r²SCAN predicts that the (001) surface plane of SrCaNF [Pmmn] has an E_vac − E_VBM (semilocal DFT) of 1.60 eV and a depth of the conduction band minimum below the vacuum level in semilocal DFT of -0.33 eV.
r²SCAN gives CsMgP [P4/nmm] a K_0 of 22 GPa.
r²SCAN gives the (120) surface plane of ordered In0.2Al0.8N [I-4] a surface energy σ of 2.3 J m-2.
HSE gives AgCoP2S6 [C2] a calculated minimum direct energy gap of 1.49 eV.